Simulation summary

Formula	Space group	Functional	Result
Cu$_{2}$Y	Imma, No. 74	r2SCAN, quasi-harmonic to first order	mean linear thermal expansion coefficient at room temperature from r2SCAN 15.67 ×10⁻⁶ K⁻¹; mean α$_{L}$ (r²SCAN, 300–1000 K) 16.1 ×10⁻⁶ K⁻¹; r2SCAN Grüneisen parameter γ at room temperature 1.71; thermal pressure coefficient αK_T at room temperature calculated with r²SCAN 3.92 MPa/K
V$_{2}$Ga$_{4}$O$_{9}$	P$\bar{3}$c1, No. 165	r2SCAN+U with independent particles and r2SCAN+U's gap	IPA optical dielectric constant 4.52; linear absorption coefficient at a wavelength of 589 nm 0.14 per μm; theoretical maximum solar cell efficiency for a film 30 nm thick 0.57 %